- alpha-quartz SiO2 [P3221], F on O's site next to Hf on Si's site, charge 0, spin 1/2, about C1 symmetry, nucleus: O with 2 Si at 1.61 to 1.62 Å, 1.61 Å from the atom with the most spin: r²SCAN on HSE06 geometries (remark: this charge is never the stable one) ¹⁷O quadrupolar coupling constant C$_Q$ -5.25 MHz, spin density integrated over the atom's Voronoi cell 0.030 electrons
- (0001) Al$_{0.25}$Ga$_{0.75}$N capped with Al$_2$O$_3$, O atom (bonded to 2 Al at 1.83 to 1.89 Å and 1 Ga at 1.91 Å; 2.5 Å from the defect's centre; 1.0 Å into the amorphous Al2O3 from the interface at the Ga face (0001) of Al0.25Ga0.75N) at an O vacancy (charge 0; 3.0 Å into the amorphous Al2O3 from the interface at the Ga face (0001) of Al0.25Ga0.75N) in a stack: PBEsol ΔSCF on HSE06 geometries (remark: atoms' shifts narrowly missed their lab check; one small model of the interface; the glass has partly ordered) O 1s CLS vs. the same atom with the defect absent -0.23 eV, initial-state O 1s binding energy shift relative to the same atom in the defect-free structure 0.09 eV, ΔE$_B$^final(O 1s), screening term only, vs. the same atom without the defect -0.32 eV
- bare (111)-oriented nickel surface, ordered monolayer of the phosphonic acid C11H23O3P (R-PO(OH)2 → RPO3H* + ½ H2, R = undec-10-enyl), Γ = 4.81 molecules nm⁻², 1/cell: optB88-vdW on rev-vdW-DF2 geometries (remark: this kind of calculation missed its lab check; such changes were mostly too negative; noisy by about 0.05 eV) coating-induced work function change -0.89 eV
- hydroxyl-terminated wurtzite ZnO(0001) with bridging OH at a surface density of 5.6 nm⁻², surface Zn atom (bonded to H and 3 O; 1.0 Å below the adsorbate-free surface's top heavy atom) beside reacted SiH4 (split into SiH3 (on O) and H (on Zn)), adsorbate coverage of 0.92 per nm²: r²SCAN on r²SCAN+rVV10 geometries (remark: the slab has an unscreened polarization field; other products may be lower) ground-state QTAIM charge of Zn 1.06 e, Bader charge on Zn in the core-hole state, including the charge of the hole 1.65 e
- HfZrO$_4$ (hafnium zirconium oxide) [Pc], $\mathrm{Fe_{Hf}}$ center, spin state with total moment 4 μB for defect charge +2 and 5 μB for defect charge +1, metastable form of the defect at charge +1: HISS (remark: the same atoms are lower as another defect) configuration coordinate displacement ΔQ for the +2/+1 transition 2.79 amu^½ Å, max. atomic displacement, +2/+1 0.43 Å
- metathesis reaction TiHCl$_3$ + AlH$_3$ → TiH$_2$Cl$_2$ + AlH$_2$Cl in the gas phase: PW6B95-D3(BJ)//ωB97X-D3(BJ) (remark: not checked against measurements) heat of reaction ΔH at 298 K 34.3 kJ mol⁻¹
- amorphous In-Zn oxide (In:Zn = 1:1), H on metal at an O vacancy holding one H (charge +1): LAK on r²SCAN geometries (remark: such values missed their lab check, which had only other elements; a learned potential made the glass; some sites aren't minima in HSE06; some sites include a lasting rearrangement of the glass) mean magnitude of the ²H quadrupolar coupling constant C_Q over 21 sites 0.048 MHz, minimum magnitude of the ²H quadrupolar coupling constant C_Q over 21 sites 0.026 MHz, upper end of the range of ²H C_Q magnitudes at 21 sites 0.073 MHz, 1σ width of the distribution of ²H quadrupolar coupling (C_Q) magnitudes over 21 sites 0.013 MHz, mean absolute value of C_Q(H-2) over the 5 sites bonded to 2 In 0.054 MHz, mean magnitude of the nuclear quadrupole coupling constant C_Q of ²H over the 3 sites bonded to 2 In and 1 Zn 0.042 MHz
- wurtzite-structure AlN containing 12.5 at.% beryllium and 12.5 at.% zirconium relative to total cations, stress-free, single Al$_{36}$Be$_6$Zr$_6$N$_{48}$ special quasirandom structure, collective polarization reversal through the hexagonal-BN-like intermediate: HSE06 on r²SCAN+rVV10 geometries calculated band gap (at the transition state) 2.22 eV
- additional B atom in a-TaN, in one cell, at the highest saddle of the easiest endless path, with nearby atoms N 2.02, N 2.09, Ta 2.14, Ta 2.20, Ta 2.21, Ta 2.36, Ta 2.43 Å away, without zero-point energy: PBEsol on rescaled r²SCAN geometries (remark: not checked against measurements; for H in metallic glasses such barriers are mostly above the measured ones; a learned potential made the glass) activation energy of permeation per B atom, w.r.t. α-rhombohedral B 2.49 eV
- Ge(110) with a single hydrogen atom chemisorbed on each first-layer germanium atom, etch step (*Ge)(*GeH)Ge(OH)2 + H2O(g) + H2O(g) → (*GeH)Ge(OH)3 + *GeH + H2O(g) (H2O breaking the Ge-Ge back bond, with a second H2O as the proton's relay; once the site has reacted with 1 H2O), computational cell spanning 1.36 nm² in the surface plane: HSE06-D3(BJ)//r²SCAN+rVV10 with a ωB97M-V cluster correction (remark: not checked against measurements) co-adsorption energy of the two reactant molecules (negative if bound) -0.97 eV, net energy change from isolated reactants to isolated products -0.45 eV, reaction energy ΔE$_r$ (free reactants to adsorbed products, desorption excluded) -0.67 eV, E$_{des}$ of the gaseous product 0.22 eV
- amorphous In-Ga-Zn oxide (In:Ga:Zn = 2:1:2), H atom (of a hydroxyl; nearest O at 0.981 and 2.99 Å; its O has In at 2.16 Å (which has 5 O), In at 2.22 Å (5 O), Zn at 2.33 Å (5 O); H at 1.68 Å) at two interstitial H from a split H2 (charge 0; as one H on metal and a hydroxyl; the metals nearest to either H are Zn at 1.6 Å, In at 2.7 Å, In at 2.8 Å, Zn at 2.8 Å and In at 3.1 Å): LAK on r²SCAN geometries (remark: such values missed their lab check, which had only other elements; a learned potential made the glass) ²H quadrupole coupling constant C_Q 0.254 MHz, asymmetry parameter of the nuclear quadrupole interaction 0.04
- gaseous Zn(OEt)2, name: diethoxozinc: binary-encounter-Bethe (BEB) theory on Hartree-Fock orbitals with an ωB97M-V threshold (remark: this method missed its lab check) peak total electron-impact ionisation cross-section 15.8 Å²